Within transition-state theory on rev-vdW-DF2//r2SCAN+rVV10, the reaction BuSH → SBu* + H* (by S-H scission, opening one of the surface's Si-O bonds; BuSH = butanethiol) on dried a-SiO$_2$ with strained, exposed Si sites and 1.4 free OH/nm² (1.45 nm² cell, gas at 10 Pa) (remark: this method missed its lab check on sticking probabilities; one patch of a glass that a learned potential made; the slab has a lower form) is found to have a Arrhenius activation energy of the reaction from the adsorbed state (250 °C) of 0.37 eV, a log10 of the rate constant of the reaction from the adsorbed state in s⁻¹ (250 °C) of 9.3, a log10 of the reverse rate constant in s⁻¹ (250 °C) of 2.8 and a log10 of the forward rate per site in s⁻¹, ignoring the reverse reaction (250 °C) of 4.3.